Computed values

formula  symmetry  system  theory  remark  result
the gas-phase reaction RhH(CO)4 → Rh(CO)4 + H  -  -  a collision-limit estimate on ωB97M(2)//PBE0-D3(BJ) with Lindemann falloff  not checked against measurements  log10(k_max / s⁻¹) at 300 °C in 100 Pa N₂, with k_max an upper bound on the rate constant -10.3
densified form of amorphous SiO₂  -  one H2 molecule, passing through a ring of 10 Si and 10 O at one periodic cell's bottleneck, centred 2.13 Å from the nearest atom of the undisturbed structure, closest contact 2.19 Å between H of the gas and O of the glass  r²SCAN+rVV10  not checked against measurements; the glass is a bond-switching model  Ea for permeation (highest transition state on the easiest route through the glass vs. the free gas) 0.47 eV; migration energy Em (deepest site to the peak of the lowest-barrier path across the glass) 0.62 eV; zero-point energy correction to the permeation barrier 0.13 eV
gaseous tetramethoxohafnium (Hf(OMe)4)  -  C atom (bonded to 3 H and O; one of 4 alike), gas phase, single molecule  PBEsol ΔSCF on r²SCAN+rVV10 geometries  its lab check passed, but lacked some of these elements  C 1s ionization potential (IP, relative to vacuum, aligned to one experimental line) 291.94 eV; shift in C 1s core ionisation energy relative to carbon attached to 4 H in CH₄ gas 1.10 eV
the reaction SiHOCH(CH2N(CH3)2)(CH3)* → dmap* + SiH* on Si-terminated NiSi2(111)  -  dmap: 1-dimethylamino-2-propoxide  rev-vdW-DF2  not checked against measurements  ΔE of reaction with adsorbates at infinite separation -0.40 eV
gaseous W(CO)4(PH3)  -  name: tetracarbonyl(phosphine)tungsten  r²SCAN-D4//ωB97X-D3(BJ)  not checked against measurements  vertical IP 7.95 eV; first adiabatic ionization energy 7.87 eV; vertical first electron affinity 1.66 eV; EA_ad 1.95 eV; E(neutral) − E(anion) at the anion's equilibrium geometry 2.15 eV
amorphous InGaZnO_x (In/Ga/Zn molar ratio 4/1/1)  -  O atom (bonded to 3 In and 1 Ga at 2.06 to 2.38 Å), sample 1, generated by quenching, no defect introduced  HSE06 on r²SCAN geometries  such values missed their lab check; a learned potential made the glass  nuclear quadrupole coupling constant C_Q of ¹⁷O 2.02 MHz
SiSiSi(ads) → Si₂(ads) + Si(ads) on the Rh(111) surface  -  -  rev-vdW-DF2  this method missed its lab check; an adsorbate's atoms are at most weakly bonded to each other  activation energy from the adsorbed reactant 0.12 eV
B-tantala  -  Li replacing Ta  r2SCAN  this charge state isn't settled  nearest-neighbor Li-O distance (charge state +2) 1.85 angstrom; Li off-site displacement, q = +2 0.61 angstrom; nearest-neighbor Li-O distance (charge state +1) 1.83 angstrom; Li off-site displacement, q = +1 0.66 angstrom; nearest-neighbor Li-O distance (charge state 0) 1.81 angstrom; Li off-site displacement, q = 0 0.70 angstrom
otherwise clean Si(001)-(2×1) surface  -  reaction SiHCl* → SiH* + Cl* (decomposition of an adsorbed fragment; the group's Cl moves to a surface Si atom that is two bonds from its site) bridging the two atoms of one dimer (Si and Si), slab model with a 2.36 nm² lateral cell  rev-vdW-DF2//r²SCAN+rVV10  r2SCAN+rVV10 missed its lab check on barriers  Ea 0.62 eV; energy barrier of the reverse step 0.60 eV
non-crystalline Ga-Zn oxide of metal composition Ga:Zn = 2:1  -  Zn atom (bonded to 4 O; 3.12 Å from the defect) at interstitial H (charge -1; as H on metal; nearest metals Ga at 1.6 Å, Ga at 2.1 Å, Ga at 2.9 Å, Zn at 3.1 Å and Zn at 3.2 Å)  r2SCAN  not checked against measurements; a learned potential made the glass; usually not the lowest form at this charge; includes a lasting rearrangement of the glass; without the cell's charged background, about 0.2 eV higher per unit of positive charge; with the core hole its sign may differ  Zn 1s binding energy shift without final-state effects, relative to the Zn average in the defect-free film -0.24 eV; initial-state Zn 1s core-level shift (CLS) from the same atom's binding energy in the pristine structure -0.01 eV
F atom transfer from adsorbed SiF₂CH₃ to the Si-terminated C54-TiSi₂(111) surface, leaving SiFCH₃*  -  -  optB88-vdW//rev-vdW-DF2  not checked against measurements  ΔE of reaction with adsorbates at infinite separation 0.30 eV
neutral He atom interacting with a neutral Xe atom in vacuum  -  zero of energy at infinitely separated atoms, lowest electronic state obtained  scalar-relativistic PBE0  the same calculation in r2SCAN missed its lab check on noble gases' repulsion below 80 eV  interatomic potential at 0.1 Å 7221.2 eV; interatomic potential at 0.125 Å 5004.1 eV; interatomic potential at 0.15 Å 3668.7 eV; interatomic potential at 0.2 Å 2196.2 eV; interatomic potential at 0.25 Å 1411.1 eV; interatomic potential at 0.3 Å 945.2 eV
clean Pt(111)  -  one impact of a neutral 14.3 eV Xe atom, angle to normal: 45°, impact parameters: 1.53 Å and 1.54 Å (two top-layer Pt atoms), slab temperature: 0 K, depth origin: topmost host atom, positive downward  r²SCAN molecular dynamics  one trajectory, not a mean  change in potential energy ΔU at t = 1.3 fs -0.06 eV; change in potential energy ΔU at t = 16.5 fs -0.10 eV; change in potential energy ΔU at t = 30.6 fs -0.11 eV; change in potential energy ΔU at t = 44.8 fs -0.01 eV; change in potential energy ΔU at t = 59 fs 0.38 eV; change in potential energy ΔU at t = 73.6 fs 2.05 eV
Ba-doped polar orthorhombic ZrO₂ (Pca2₁) with Ba on 3.12% of cation sites and charge-compensating vacancies on 1.56% of O sites  -  Zr₃₁BaO₆₃ SQS (one configuration), (001) film, in-plane strain -3% biaxial, single domain, long axis labelled 1, polarization axis labelled 3 with its sense taken from the fluorite parent  r²SCAN+rVV10  not checked against measurements; functionals disagree widely  piezoelectric modulus e33 -0.70 C m⁻²
CuAu-ordered Ga₀.₅Al₀.₅As  P4̄m2  interstitial Cr atom, ordered alloy  r²SCAN with HSE06 band edges  a lower state may be missing; less sure for a partly filled d or f shell  trap level Et − Ev (+1/0) 1.81 eV; trap depth Ec − Et (+1/0) 0.03 eV
gaseous WCl5(SMe)  -  name: pentachloro(methanethiolato)tungsten  ωB97M-V//ωB97X-D3(BJ)  -  S 3p contribution to the hole orbital after ionisation without geometry relaxation 61 %; Cl 3p contribution to the hole orbital after ionisation without geometry relaxation 24 %; W 5d contribution to the hole orbital after ionisation without geometry relaxation 9 %; √⟨r²⟩ of the orbital emptied upon vertical ionization 2.0 angstrom